[DFT (LDA)] Si2GeN4 [#11] (remark: doubtful: it includes the strain energy of another functional's geometry): energy of mixing ΔE_mix (reference states: Si3N4 and Ge3N4, both in space group P63/m) = 8.518 meV per atom
[AM05] TiHfTe2Se2, 2D sheet: DOS near EF (about ±0.4 eV) = 0.313 states/eV per atom
[PET-MAD-S 1.6 (machine-learned potential)] Ta2WCN2 [Amm2], (010) surface, 4.4 Å film: surface energy γ = 3.50 J/m^2
[DFT-r2SCAN] In2Al2P3As [Pmm2], Ge substituting for Al (next to 4 P), 1 in 8: unit cell dimension a = 4.075 Å, b = 8.111 Å, lattice parameter c = 5.749 Å, average distance from the dopant site to its 4 nearest neighbors = 2.471 Å, volumetric strain based on volume per atom = 0.801 %